Computed values

Crystal	Symmetry	System	Theory	Remark	Result
chalcopyrite Ga0.5Al0.5P	-	-	BLYP	-	⟨ε∞⟩ 9.319; mean long-wavelength refractive index 3.053
Ca2AlTaO6	Fm-3m	-	r2SCAN	-	⟨ε∞⟩ 4.024; mean long-wavelength refractive index 2.006; refractive index difference ne − no 0.000
Sr2OPo	P4/nmm	-	r2SCAN+D3(BJ)	-	⟨ε∞⟩ 5.281; mean long-wavelength refractive index 2.298; refractive index difference ne − no -0.117
rubidium magnesium chloride	Pm-3m, #221	+1% biaxial strain in the (110) plane	AK13	-	⟨ε∞⟩ 2.366; mean long-wavelength refractive index 1.538
BaFrF3	Pm-3m, #221	-	PBEsol	-	⟨ε∞⟩ 2.364; mean long-wavelength refractive index 1.538; refractive index difference ne − no 0.000
Cu2BaSiS4	I-42m, #121	-	PBEsol	doubtful	⟨ε∞⟩ 7.518; mean long-wavelength refractive index 2.742
InAgLiCl3	Imm2, #44	-	r2SCAN	-	⟨ε∞⟩ 4.055; mean long-wavelength refractive index 2.014
Li2PdF3Cl	Amm2	-	r2SCAN+D3(BJ)-ATM	doubtful	⟨ε∞⟩ 3.340; mean long-wavelength refractive index 1.827
defect chalcopyrite magnesium gallium selenide	-	-	PBEsol	-	⟨ε∞⟩ 6.852; mean long-wavelength refractive index 2.618
ordered Cs0.5Na0.5MgSb	P4mm, #99	-	PBEsol	doubtful	⟨ε∞⟩ 8.175; mean long-wavelength refractive index 2.859
CsSbS2	R3m, #160	-	PBEsol	doubtful	⟨ε∞⟩ 8.879; mean long-wavelength refractive index 2.980
Au2AgCsSe2	C2/m, #12	-	HLE16	-	⟨ε∞⟩ 3.732; mean long-wavelength refractive index 1.932
Cs2Sr2PBi	P4mm	+1.5% biaxial strain in the (100) plane	PBEsol	doubtful	⟨ε∞⟩ 6.697; mean long-wavelength refractive index 2.588
dipotassium ditelluride	Pbam, #55	-0.8% biaxial strain in the (001) plane	r2SCAN	doubtful	⟨ε∞⟩ 6.281; mean long-wavelength refractive index 2.506
ordered Ba0.25Sr0.5Ca0.25S	P2/m, #10	-	PBEsol	-	⟨ε∞⟩ 5.008; mean long-wavelength refractive index 2.238
Li2SiS3	Cmc21, #36	at 8 GPa	SOGGA11	-	⟨ε∞⟩ 4.732; mean long-wavelength refractive index 2.175